ωB97X-D3(BJ) gives gas-phase ligand exchange between Ga(C2H5)(CH3)2 and Zn(C2H5)2 to form Ga(C2H5)2(CH3) and Zn(C2H5)(CH3) a newly formed Ga–C bond distance in product 1 of 1.98 angstrom, a MBO of the newly formed Ga–C bond in product 1 of 1.00, a partial atomic charge (Hirshfeld) on Ga in product 1 of 0.51 e, a d(Zn–C) of the new bond in the second product of 1.94 angstrom, a second-product Mayer bond order for the newly created Zn–C bond of 1.01 and a Hirshfeld charge on Zn in the second product of 0.48 e.